DFT results

GaAl3O6 (R3), neutral Al vacancy (site 3 of 3), 70-atom cell by DFT-r2SCAN => net spin moment of the cell 3 μB, largest spin moment on one atom 0.504 μB